Simulation summary

At the hybrid DFT (HSE06) level, N on C's site in 4H-SiC [P63mc] (on the 2b site with 4 Si neighbours at a mean 1.88 Å) (remark: this method missed its lab check) shows a highest thermodynamically stable charge state of 1 e and a lowest thermodynamically stable charge state of 0.00 e.

At the r2SCAN+rVV10 with HSE06 band edges level, an interstitial Ta atom (Ta<sub>i</sub>) in tungstenite (tungsten disulphide) [P6<sub>3</sub>/mmc, No. 194] (remark: a lower state may be missing; a further charge may be stable) shows a highest thermodynamically stable charge state of 2 e and a lowest thermodynamically stable charge state of -1 e.